Calculated properties

[PBEsol ΔSCF on r²SCAN+rVV10 geometries] hydroxylated α-Al2O3(0001) termination with 15.3 μ-OH/nm², N atom (in C6H6N; bonded to H and C, and to 2 Al of the surface; donating 2 H bonds to O) of the adsorbed product of the step OH* + aniline → NHPh* + H2O, surface coverage 0.73 nm⁻² (remark: the product may have lower forms): core-level N 1s binding energy (from the vacuum level of the adsorbate-free surface, calibrated to one measured line) = 401.64 eV
[ωB97M(2)//PBE0-D3(BJ)] the gas-phase reaction Y(acac)3 → Y(acac)2 + acac, acac: acetylacetonato (remark: not checked against measurements; the functionals disagree widely): bond dissociation enthalpy at 298 K = 538.5 kJ/mol
[ωB97X-D3(BJ)] transition state for the gas-phase reaction of HfI4 with Si(OH)(CH3)(OSiH3)2 to give Hf(OSi(CH3)(OSiH3)2)I3 and HI, singlet path; second reactant: a molecular model of a silanol beside a methyl; surface modeled: a low-k organosilicate (remark: another of the model's groups binds in the highest saddle, which may lie too low): H-I distance (forming bond) = 1.70 Å, H-I Mayer bond order (forming bond) = 0.75
[r²SCAN+rVV10] a free-standing (100) film of 8 cation layers cut from tetragonal (P42/nmc) ZrO2, indexed on a 3.6 × 3.6 × 5.2 Å cell, with 3 × (O replaced by 2 F) on each face per 37 Å² cell (remark: not checked against measurements; it may have no barrier to the lower form; only metastable): mean bond length of F bound to 1 cation (at the face with the higher vacuum level) = 1.89 Å, mean Bader charge of F bound to 1 cation (at the face with the higher vacuum level) = -0.66 e, mean bond length of F bound to 3 cations (at the face with the higher vacuum level) = 2.30 Å, mean Bader charge of F bound to 3 cations (at the face with the higher vacuum level) = -0.79 e, mean bond length of O bound to 3 cations (at the face with the higher vacuum level) = 2.09 Å, mean Bader charge of O bound to 3 cations (at the face with the higher vacuum level) = -1.27 e
[r²SCAN+rVV10] SiH(NMe2)3 adsorbed on Si(100)-(2×1), with one Cl on each dimer atom, non-dissociative adsorption, θ = 0.85 nm⁻² (remark: the gap nearly closes, so it's sensitive to the cell and method): net Bader charge on the adsorbate = 0.02 e, vacuum level shift on adsorption = 0.05 eV
[RPBE//rev-vdW-DF2] HCN adsorbed on the (110) facet of Mo3Si with Si as the terminating layer (remark: the same calculation in rev-vdW-DF2 missed its lab check on binding energies): harmonic free energy of adsorption at 10 Pa (200 °C) = 0.61 eV, harmonic free energy of adsorption at 10 Pa (300 °C) = 0.88 eV, harmonic free energy of adsorption at 10 Pa (400 °C) = 1.14 eV
[ωB97M-V//ωB97X-D3(BJ)] gaseous MoCpMe2, name: (cyclopentadienyl)dimethylmolybdenum (remark: not checked against measurements; a ground state's spin is unsure): vertical ionization energy = 6.97 eV, adiabatic ionization energy = 6.22 eV, vertical electron affinity = 0.77 eV, adiabatic electron affinity = 0.87 eV, anion vertical detachment energy = 0.90 eV
[r²SCAN on HSE06 geometries] 4H-SiC, Cl substituting for C, 4H polytype, charge +2, spin 1/2, on the hexagonal site of C, about Cs symmetry, nucleus: Cl with 4 Si at 2.26 to 2.50 Å, part of the defect, 2.5 Å from the atom with the most spin (remark: the isotropic part lacks core polarization; in a test radical the isotropic part was over 25% off the all-electron value): isotropic ³⁵Cl hyperfine coupling a = 64.2 MHz, axial ³⁵Cl hyperfine coupling b (A∥ = a + 2b) = 1.72 MHz
[DFT-r2SCAN] In at the coincidence boundary between Cu (111) and Ru (0001), one solute atom per 0.72 nm², with Ru strained -2.7% and -2.7% to fit a 13:12 surface-cell match at 16.1° rotation (remark: not checked against measurements; an idealized interface, with no sites tried inside the Ru; the conductor would break within itself first): free-surface segregation energy from a substitutional site in bulk Cu (negative if bound) (solute on the Ru fracture surface) = -1.06 eV
[PBEsol on r²SCAN geometries] cubic Ru1 Ti1 [Pm-3m, no. 221], Co diffusion via vacancies, substitutional on the Ru site, paired with V_Ru (remark: not checked against measurements; an upper bound; activation energies built on it missed their lab check): migration barrier (in all three dimensions) = 4.19 eV, top of the highest hop in which the guest moves (above the lowest guest-vacancy pair) = 3.24 eV
[r²SCAN with HSE06 band edges] Cu2O [Pn-3m], Co on Cu's site, in the growth that favours it most, with chemical potentials relative to the elements of -1.34 eV for Co and 0 eV for Cu (remark: not checked against measurements): formation energy with Fermi level at valence band top (charge +1) = 0.83 eV, formation energy with Fermi level at valence band top (charge 0) = 1.62 eV, formation energy with Fermi level in mid gap = 1.62 eV
[r²SCAN+rVV10] Cu(111) with 1.1 I/nm² on the terrace, etch step *CuI + *I → CuI2(g) (the Cu is an adatom, and takes I from the terrace), surface unit cell of 0.88 nm² (remark: not checked against measurements; the open-shell product is less sure): overall barrier (largest rise from any state to a later one, desorption included) = 3.95 eV
[DFT-HSE06] a-In–Ga–Zn–O with cation ratio In:Ga:Zn = 4:2:3, O vacancy (charge +1; the missing O was bonded to 3 In and 1 Zn; nearest metals Zn at 2.0 Å, In at 2.1 Å, In at 2.5 Å, In at 3.0 Å and Zn at 3.6 Å) (remark: not checked against measurements; a learned potential made the glass; it may ionize in a larger cell): energy relative to the mean of the two neighbouring charge states (positive if this form is never stable) = 0.95 eV
[RPBE-D3//r²SCAN+rVV10] OH adsorbed on amorphous SiO2 with 4.1 OH per nm², coverage 0.69 per nm², intact (remark: the same calculation in r2SCAN+rVV10 missed its lab check; distant slab atoms move, so it may depend on the cell's size; one small patch, and a learned potential made the glass; the surface is metastable, as it has a lower form; a bond of the surface opens): adsorption energy (negative if bound) = -1.01 eV
[transition-state theory on rev-vdW-DF2//r²SCAN+rVV10] W (110), bare, reaction Hf(NMe2)4 → C8H23HfN4* + H* (by C-H scission; Hf(NMe2)4 = tetrakis(dimethylamido)hafnium) at a full inhibitor layer of benzaldehyde (bound by benzaldehyde → C7H5O* + ½ H2; 2.0 per nm²), less one molecule per cell,, surface cell area 1.48 nm², p = 10 Pa (remark: not checked against measurements; with estimated vibrations): log10 of the net rate per site in s⁻¹, ignoring competing reactions (150 °C) = 4.1, log10 of the net rate per site in s⁻¹, ignoring competing reactions (250 °C) = 4.1, log10 of the net rate per site in s⁻¹, ignoring competing reactions (350 °C) = 3.8
[r²SCAN+rVV10] fluorinated wurtzite ZnO(10-10) with 11.9 F/nm², ligand transfer F* + In(CH3)3 → CH3* + InF(CH3)2, which hands CH3 to a top Zn atom (originally bonded to 4 F and 1 O), surface unit cell of 1.34 nm² (remark: this method missed its lab check on barriers; a higher saddle may lie on the way; the barrier may be largely the molecule's release from another site; the surface is metastable, as it has a lower form): activation barrier (from the adsorbed state) = 0.34 eV, transition-state energy (relative to the separated reactants) = -0.70 eV, reverse barrier (from the adsorbed products) = 0.72 eV, overall barrier (largest rise from any state to a later one, desorption included) = 1.67 eV